Crystal	Space group	Case	Method	Remark	Ionization potential (IP) [eV]
Cs4PdNiSb4(010) slab	C2/m, monoclinic	15.1 Å film	PBEsol	doubtful: the cells may differ in a second way, such as a distortion that only some of them made, so their differences needn't come from the stated change	2.7